Simulation summary

At the MACE-MPA-0 (machine-learned potential) level, Al2Cr5Mo [P-4m2] shows a G_VRH of 103.2 GPa, an E_VRH of 260.4 GPa, a c11 of 347.8 GPa, a c12 of 88.05 GPa, a c13 of 94.81 GPa and a c33 of 384.9 GPa. At the SevenNet-0 (machine-learned potential) level, Y2Ni2Cu2ZnCd [Pc] (2 + 2 superlattice) shows a cell volume per atom of 17.9 Å3/atom. According to PBEsol, AsGaInSb [P222_1] has a cell volume per atom of 28.4 Å3/atom. At the PBEsol level, Ca2CuGeNi3Si [P3m1] (1/1 SL) shows a c33 of 110.7 GPa, a c44 of 22.00 GPa, a highest phonon frequency at q = 0 for the cell used in the calculation of 361.9 cm⁻¹, a Hill-averaged Poisson ratio of 0.271, a longitudinal wave speed c_L in a polycrystal of 5.220 km s⁻¹ and a polycrystalline transverse sound velocity of 2.926 km s⁻¹. At the PBEsol level, RhSnPb [Pba2] (2 + 2 superlattice) shows a cell volume per atom of 21.4 Å3/atom. According to r2SCAN, ScHf2As [Cmcm] has a cell length a of 3.554 Å, a unit-cell edge length b of 10.68 Å, a lattice parameter c of 8.635 Å, a theoretical density of 9.664 g/cm^3, an average distance from each atom to its closest neighbor of 2.753 Å and a mean As–neighbor distance (9 nearest neighbors) of 2.828 Å. At the r2SCAN level, C2Mg2Mo2TiZr [P3m1] (2/2 SL) shows a theoretical density of 5.351 g/cm^3, an average distance from each atom to its closest neighbor of 2.354 Å, a cell length a of 3.116 Å, a lattice parameter c of 29.79 Å, a mean Ti–neighbor distance (3 nearest neighbors) of 2.103 Å and a mean Zr–neighbor distance (3 nearest neighbors) of 2.250 Å. At the HSE06 level, LiNbO3-type ZnGeO3 [R3c] shows an E_onset (α = 10 μm⁻¹) of 5.106 eV, a power reflection coefficient at 589 nm of 10.59 %, a refractive index n (λ = 589 nm) of 1.965, a k (589 nm) of 0.000, a refractive index n (λ = 193 nm) of 2.200 and a k (193 nm) of 0.287.